In-Ga-O in the amorphous phase (In:Ga at. ratio 3:1), O atom (bonded to 3 In and 1 Ga at 1.94 to 2.34 Å), non-defective cell, melt-quench realization 8
functional: HSE06 on r2SCAN geometries
remark: such values missed their lab check; a learned potential made the glass
electric quadrupole coupling constant C_Q of the O-17 nucleus: 2.92 MHz

amorphous In-Ga-Zn-O (In:Ga:Zn = 3:1:2), O atom (of a hydroxyl; neighbours In at 2.25 Å (which has 5 O), In at 2.27 Å (5 O), In at 2.51 Å (7 O); H at 0.979 Å; 0.98 Å from the defect) at interstitial H (charge +1; as a hydroxyl; nearest metals Zn at 2.5 Å, In at 2.5 Å, In at 2.8 Å, In at 2.9 Å and Ga at 2.9 Å)
functional: r2SCAN ΔSCF
remark: a learned potential made the glass; without the cell's charged background, about 0.2 eV higher per unit of positive charge
O 1s core-level binding energy shift relative to the O average in the defect-free film: 1.47 eV

monoclinic HfO2 in P21/c, C on O's site next to W on Hf's site, charge -1, spin 1/2, on the O site with 4 Hf at a mean 2.20 Å, about C1 symmetry, nucleus: O with 3 Hf at 2.06 to 2.10 Å and 1 W at 2.71 Å, 2.71 Å from the atom with the most spin
functional: r2SCAN on HSE06 geometries
¹⁷O quadrupole coupling constant: 1.52 MHz
∫(ρ↑ − ρ↓) dV over the atom's Voronoi cell: 0.029 electrons

amorphous In-Ga-Zn-O (In:Ga:Zn = 2:1:3), O atom (bonded to 2 In and 2 Zn; to 3 In and 1 Zn without the defect; 3.90 Å from the defect) at interstitial H (charge +1; as a hydroxyl; nearest metals Zn at 2.2 Å, Zn at 2.4 Å, Zn at 2.4 Å, Zn at 2.5 Å and Zn at 3.2 Å)
functional: r2SCAN
remark: not checked against measurements; a learned potential made the glass; includes a lasting rearrangement of the glass; without the cell's charged background, about 0.2 eV higher per unit of positive charge; with the core hole its sign may differ
initial-state O 1s core-level binding energy shift relative to the O average in the defect-free film: 0.20 eV
defect-induced initial-state shift in the O 1s binding energy of the same atom: 0.41 eV

theta-Al₂O₃ in #12, Hf dopant on an Al site, charge 0, spin 1/2, on the Al site with 6 O at a mean 1.93 Å, about Cs symmetry, nucleus: Al with 6 O at 1.84 to 2.00 Å, 4.39 Å from the atom with the most spin
functional: PBEsol on HSE06 geometries
remark: the isotropic part lacks core polarization
a_iso(²⁷Al): 47.5 MHz
axial part b of the aluminum-27 hyperfine interaction (A∥ = A_iso + 2b): 1.41 MHz

atomic S on the Si-terminated tetragonal WSi2(112) surface, 1.2 S atoms/nm², most stable site
functional: rev-vdW-DF2
remark: this method missed its lab check on pure metals
adsorption energy of S relative to H₂S(g) − H₂(g) (negative = exothermic): -1.38 eV

In-Ga-O in the amorphous phase (In:Ga at. ratio 1:1), Ga atom (with a share of the trapped electrons; neighbours O at 1.91, 1.95 and 2.02 Å; nearest metal In at 2.67 Å; 4.46 Å from the defect) at interstitial H (charge -1; as a hydroxyl; nearest metals Ga at 2.3 Å, Ga at 2.5 Å, In at 2.5 Å, In at 3.2 Å and In at 3.2 Å)
functional: r2SCAN
remark: a learned potential made the glass; metals trap two of the electrons, and in HSE06 such forms are almost never as stable as charge +1; includes a lasting rearrangement of the glass
s-electron gain inside the atomic sphere vs. the same atom with no defect: 0.14

amorphous In-Ga-Zn-O (In:Ga:Zn = 3:2:1), In atom (neighbours O at 2.06, 2.16, 2.21, 2.29, 2.35, 2.40 and 2.48 Å; nearest metal Zn at 2.88 Å; 4.09 Å from the defect) at an O vacancy holding one H (charge 0; as H on metal; the missing O was bonded to 4 In; nearest metals In at 2.1 Å, In at 2.1 Å, In at 2.1 Å, In at 2.6 Å and In at 2.9 Å)
functional: HSE06 on r2SCAN geometries
remark: not checked against measurements; a learned potential made the glass; it may ionize in a larger cell; this method's Ga and In couplings were 30 to 70% too small in two measured radicals; the isotropic part lacks core polarization; this form is never the stable one in HSE06
isotropic hyperfine parameter a for In-115: 119 MHz
weakest principal hyperfine coupling to the indium-115 nucleus: 116 MHz
¹¹⁵In A-tensor principal value (middle by absolute value): 116 MHz
principal ¹¹⁵In hyperfine coupling constant of greatest magnitude: 125 MHz

alpha-quartz O₂Si, S dopant on an O site neighboring a Zr dopant on a Si site, charge +3, spin 1/2, about C1 symmetry, nucleus: O with 1 Si at 1.66 Å and 1 Zr at 1.88 Å, 2.92 Å from the atom with the most spin
functional: HSE06
¹⁷O HFC principal value A_ii (lowest in magnitude): -4.99 MHz
intermediate-magnitude principal value of the ¹⁷O hyperfine tensor: -5.04 MHz
oxygen-17 hyperfine interaction tensor eigenvalue farthest from zero: -12.5 MHz
core-polarization contribution to the ¹⁷O isotropic hyperfine coupling constant: 1.70 MHz

short-circuited Mo(110)/HfO₂(001)/Mo(110) capacitor with a polar Pca2_1 film, 8 cation planes thick, bcc Mo strained to fit the film, abrupt single-domain model, polarization counted from cubic fluorite, with 1 O removed for each outermost cation at its top interface, polarized toward the top interface
functional: TASK on r2SCAN+rVV10 geometries
remark: not checked against measurements
out-of-plane electric field in the film (negative when opposite to the polarization): -7.4 MV/cm

reaction AlCl* → Al* + Cl* on Al-terminated D023-ZrAl3(110)
functional: harmonic transition-state theory on RPBE//rev-vdW-DF2
base-10 logarithm of the forward reaction rate constant in s⁻¹ at 200 °C: 8.5
base-10 logarithm of the forward reaction rate constant in s⁻¹ at 300 °C: 9.1
base-10 logarithm of the forward reaction rate constant in s⁻¹ at 400 °C: 9.6
log10 of the backward rate constant in site⁻¹ s⁻¹ at 300 °C and unit coverages: 7.4
log10 of the reaction probability per gas-surface collision at 300 °C: 0.0

reaction 9 Cu(P(CH3)3)(acac)(g) + 9 [Al(CH3)2Cl]2(g) → Cu9Al4(s) + 9 Al(acac)Cl2(g) + 5 Al(CH3)3(g) + 9 P(CH3)3(g) + 21 CH3(g), acac: acetylacetonate
functional: optB88-vdW//rev-vdW-DF2
remark: this method missed its lab check, putting depositions too far uphill
electronic energy change of the reaction, ΔE: 27.05 eV
free energy change of the reaction at 200 °C, 1 bar of each gas: 7.24 eV
free energy change of the reaction at 300 °C, 1 bar of each gas: 3.68 eV
free energy change of the reaction at 400 °C, 1 bar of each gas: 0.19 eV

interstitial hydrogen near the interface between SiO₂ and Si(110), 0.3 Å into the Si from interface 1, bonded to 1 Si at charge +1, bonded to 1 Si at charge -1
functional: HSE06
remark: one site in one model; one charge is only metastable; its rebonding leaves an atom further out short of a bond; this method missed its lab check
(+1/0) charge transition level above the Si VBM: 1.29 eV
energy from the +1/0 defect level up to the conduction band minimum of silicon: -0.16 eV
+1/0 trap level above the valence band edge of amorphous SiO₂: 4.82 eV
separation between the amorphous SiO₂ conduction-band edge and the +1/0 trap level, E_C − E_t: 2.65 eV

wurtzite CdSe, F interstitial defect
functional: HSE06
F–Cd nearest-neighbour bond length for charge +1: 2.22 angstrom

hexagonal GaN, B dopant on a Ga site neighboring a F interstitial defect, charge 0, C1 but nearly Cs symmetry, local vibrational mode: the 3rd highest of 7
functional: HSE06 at r2SCAN's lattice
remark: may lie within the host's longitudinal optical band
vibrational frequency in the harmonic approximation: 798 cm-1

In-Ga-O in the amorphous phase (In:Ga at. ratio 1:5), Ga atom (bonded to 6 O; 3.67 Å from the defect) at interstitial H (charge -1; as H on metal; nearest metals Ga at 1.5 Å, Ga at 2.7 Å, Ga at 2.8 Å, Ga at 2.9 Å and Ga at 3.1 Å)
functional: LAK on r2SCAN geometries
remark: such values missed their lab check; a learned potential made the glass; usually not the lowest form at this charge; the sign means little, as η is near 1
⁷¹Ga quadrupole coupling C_Q (eQV_zz/h): 16.0 MHz

Cu in Fm-3m, in shear on (111) along [1-10], other stresses relaxed
functional: r2SCAN
relative change in shear-plane spacing at 1.4% shear strain: 0.0 %
relative change in shear-plane spacing at 3.5% shear strain: 0.1 %
relative change in shear-plane spacing at 7% shear strain: 0.2 %
relative change in shear-plane spacing at 10.5% shear strain: 0.3 %
relative change in shear-plane spacing at 12.2% shear strain: 0.3 %
relative change in shear-plane spacing at 14% shear strain: 0.3 %

gaseous Cr(CO)2, name: dicarbonylchromium
functional: B2GP-PLYP-D3(BJ)//ωB97X-D3(BJ)
remark: this method's mean absolute error is over its lab check's limit; a ground state's spin is unsure
adiabatic electron affinity (EA_a): 0.73 eV

diamond-cubic Ge in #227, substitutional Zr atom, at the chemical-potential limit giving the lowest formation energy, Δμ(Zr) = -1.89 eV, Δμ(Ge) = 0 eV (elemental references)
functional: r2SCAN with HSE06 band edges
remark: an unsure finite-size correction; not checked against measurements
formation energy at the VBM for charge state -1: 4.28 eV

amorphous Ga-Zn oxide (Ga:Zn = 2:1), O atom (neighbours Ga at 1.77 Å (which has 4 O), Ga at 1.85 Å (3 O), Zn at 2.20 Å (5 O); 3.14 Å from the defect) at an O vacancy (charge 0; the missing O was bonded to 2 Ga and 2 Zn; nearest metals Ga at 1.6 Å, Ga at 1.8 Å, Zn at 2.5 Å, Zn at 2.6 Å and Zn at 2.8 Å)
functional: HSE06 ΔSCF on r2SCAN geometries
remark: not checked against measurements; a learned potential made the glass
O 1s core-level binding energy shift relative to the O average in the defect-free film: -1.05 eV

monoclinic O₂Zr, Os dopant on a Zr site, charge +2, spin 1, about C1 symmetry, nucleus: O with 1 Os at 1.88 Å and 2 Zr at 2.24 to 2.29 Å, 1.88 Å from the atom with the most spin
functional: DD-PBE0 on HSE06 geometries
a_iso(¹⁷O): -7.50 MHz
electron–nuclear dipolar coupling constant T for ¹⁷O (A∥ = A_iso + 2T): -8.72 MHz
¹⁷O quadrupole coupling constant: -5.25 MHz
∫(ρ↑ − ρ↓) dV over the atom's Voronoi cell: 0.147 electrons

cubic BN (F-43m) with O at 6.25% of the N positions and a dopant density of 5.3 × 10²¹ /cm³, regularly spaced neutral dopants, constrained to the pristine r2SCAN cell, no SO coupling
functional: LAK on r2SCAN geometries
remark: not checked against measurements
theoretical band gap E_g of the undoped host: 5.528 eV

homogeneous gas reaction in which Co(CH₂CHCH₂)(CO)₂ oxidatively adds HI to afford CoH(CH₂CHCH₂)I(CO)₂
functional: transition-state theory with Eckart tunneling on ωB97M-V//ωB97X-D3(BJ)
remark: this method missed its lab check on rates; overstated, as the saddle lies below the reactants; may be far slower at low pressure
log10 of the fraction of collisions leading to reaction at 100 °C (high-pressure limit): -3.8
log10 of the fraction of collisions leading to reaction at 200 °C (high-pressure limit): -3.9
log10 of the fraction of collisions leading to reaction at 300 °C (high-pressure limit): -4.0
log10 of the fraction of collisions leading to reaction at 400 °C (high-pressure limit): -4.1

an As vacancy near the interface of pseudomorphic Al0.25Ga0.75As on GaAs(001), 3.5 Å into the GaAs from interface 1, at a site bonded to 4 Ga
functional: r2SCAN
remark: one site in one model; the same calculation in HSE06 missed its lab check
E_t − E_v (+1/-1), GaAs: 0.45 eV